clean anatase TiO<sub>2</sub>(101), F atom (bonded to N; one of 3 alike) of intact adsorbed NF3, surface coverage 0.86 nm⁻²
functional: r2SCAN+rVV10
remark: at best metastable, as a reacted form is lower
bond length F-N: 1.37 Å
height above the adsorbate-free surface's top heavy atom: 2.3 Å